DFT results

Cs3Tl2AgBr9 (P-3m1) | r²SCAN+rVV10 | width of hyperbolic range 0.14 eV | mean interband ε2 from 800 to 2500 nm 2.7